Calculated properties

compound	space group	functional	F K-edge XLD [Mb]	BSE core-exciton binding energy of the first F K-edge peak [eV]
nitrogen trifluoride	P6_3mc	BSE on r2SCAN	2.84	8.5